Computed values

amorphous InGaZnO4 (cooled at 270 K/ps), O atom (bonded to 2 In and 2 Zn; to 3 In and 1 Zn without the defect; 3.96 Å from the defect) at an O vacancy holding two H (charge 0; as two H on metals; the missing O was bonded to 2 In and 1 Ga; nearest metals Ga at 1.8 Å, In at 2.3 Å, Zn at 2.8 Å, In at 2.9 Å and Zn at 3.5 Å) / LAK on r²SCAN geometries (remark: such values missed their lab check; a learned potential made the glass; includes a lasting rearrangement of the glass) / C_Q (e²qQ/h) of ¹⁷O -2.86 MHz
reaction Mo((CH3)3CN)2(CH3)Cl* + H* → Mo((CH3)3CN)2Cl* + CH4* on Mo(110) / harmonic transition-state theory on rev-vdW-DF2 (remark: this method missed its lab check on barriers; further bonds break past the saddle) / log10 of the reverse reaction rate per site in s⁻¹ at unit coverages and 300 °C 4.3
quartz (SiO2) [No. 154], C_{Si} center, spin state with total moment 1 μB for defect charge +1 and 0 μB for defect charge 0 / DD-r²SCAN (remark: one vibration describes it poorly; such values missed their lab check) / Huang-Rhys parameter for charge state +1, from the relaxed geometry of charge state 0 81 / effective phonon frequency ħΩ for charge state +1 in the +1/0 configuration coordinate diagram 28 meV / Huang-Rhys parameter for charge state 0, from the relaxed geometry of charge state +1 42 / effective phonon frequency ħΩ for charge state 0 in the +1/0 configuration coordinate diagram 70 meV / emission linewidth at 0 K for electron capture by the +1 charge state 0.54 eV
monoclinic HfO2 [No. 14], Fe_{Hf} center, charge +1, spin 5/2, about C1 symmetry, nucleus: Hf with 7 O at 2.04 to 2.25 Å, 3.13 Å from the atom with the most spin / HSE06 / atomic spin population (Voronoi partitioning) 0.001 electrons / d-projected spin magnetization within the atom's PAW sphere -0.001 electrons
otherwise adsorbate-free Si(001)-(2×1), reaction CH3* + H* → CH4(g) (recombinative desorption) at facing atoms of two dimer rows (Si-CH3 and Si-H), surface supercell of 2.36 nm² / RPBE//r²SCAN+rVV10 (remark: r2SCAN+rVV10 missed its lab check on barriers; a bare dimer is flat rather than buckled in some state; a state with two lone dangling bonds may have a lower, spin-polarized form) / E_act 2.81 eV / reverse activation energy from the adsorbed products 1.50 eV